Simulation summary

r²SCAN gives WMoIrCu in Pmm2 (-1% uniaxial strain along [010]) a density of states within about 0.2 eV of the Fermi level of 0.634 states/eV per atom, a mean Fermi velocity of 4.308 10⁵ m/s, an energy relative to the unstrained cell of 1.893 meV/atom and a uniaxial stress, positive in tension of -4.406 GPa. r²SCAN gives Bi<sub>3</sub>SbV<sub>4</sub>O<sub>16</sub> in #3 (+1.6% biaxial strain in the (100) plane, other dimensions held) a mean electron mass of 1.59 m_e. PBEsol gives Hf<sub>2</sub>ZrSiC<sub>4</sub> in #156 (P3m1 order with 30% unlike pairs) an energy relative to the P3m1 order with 20% unlike pairs of 0.819 meV/atom. MACE-MPA-0 (machine-learned potential) gives LaTa<sub>2</sub>Si<sub>2</sub>C in #123 a volume of 17.8 Å³/atom. PBEsol gives GdAgOSe in P4/nmm an energy of formation of -1.98 eV/atom. HSE06 predicts that Au<sub>2</sub>Bi<sub>3</sub> in #194 has a bulk modulus of 75 GPa. r2SCAN+rVV10 gives Ge<sub>4</sub>Se<sub>3</sub>Te in #6 (+1.6% uniaxial strain along [010], other dimensions held) a hole mass (harmonic mean over directions) of 0.404 m_e, an energy relative to the unstrained cell of 1.506 meV/atom and a uniaxial stress, positive in tension of 1.316 GPa. LDA predicts that LaIrSbO<sub>6</sub> in #149 (-3% biaxial strain in the (0001) plane) has a density of states within about 0.2 eV of the Fermi level of 0.699 states/eV per atom, a spin polarisation near the Fermi level of -51.63 % and a largest spin moment on one atom of 0.497 μB.